Calculated properties

When the reaction CH2CH(CH)O* + O* → CHCH(CH)O* + OH* on the Ir(100) surface is calculated with harmonic transition-state theory on r2SCAN+rVV10//rev-vdW-DF2 (remark: the same calculation in rev-vdW-DF2 missed its lab check on barriers), the log10 of the forward reaction rate per site in s⁻¹ at unit coverages and 200 °C is 1.7, the log10 of the forward reaction rate per site in s⁻¹ at unit coverages and 300 °C is 3.7, the log10 of the forward reaction rate per site in s⁻¹ at unit coverages and 400 °C is 5.1 and the log10 of the reverse rate constant in s⁻¹ at 300 °C, per site at unit coverages is 2.6.
We ran harmonic transition-state theory on RPBE//rev-vdW-DF2 on *NH3 → *NH2 + *H on Rh(211) predosed with chlorine to 5.6 atoms nm⁻² (1.07 nm² of surface per periodic cell) (remark: the barrier may be too high, as the path starts above the reactants' lowest state; the layer rearranges into a higher form than its reference, and a lower one may exist) and found that its log₁₀ of the forward rate constant kf (s⁻¹) at 200 °C is -4.5, its log₁₀ of the forward rate constant kf (s⁻¹) at 300 °C is -1.5, its log₁₀ of the forward rate constant kf (s⁻¹) at 400 °C is 0.7 and its log10 of the reverse rate constant in s⁻¹ at 300 °C, per site at unit coverages is 5.0.
We ran harmonic transition-state theory on r2SCAN+rVV10//rev-vdW-DF2 on *HCHO → *HCO + *H on Ru(0001) predosed with fluorine to 11.8 atoms nm⁻² (1.02 nm² of surface per periodic cell) (remark: the same calculation in rev-vdW-DF2 missed its lab check on clean surfaces' barriers; the barrier may be far too high, as the path may not begin at the reactant's lowest pose) and found that its log₁₀ of the forward rate constant kf (s⁻¹) at 200 °C is 2.4, its log₁₀ of the forward rate constant kf (s⁻¹) at 300 °C is 4.3, its log₁₀ of the forward rate constant kf (s⁻¹) at 400 °C is 5.7 and its log10 of the reverse rate constant in s⁻¹ at 300 °C, per site at unit coverages is 11.5.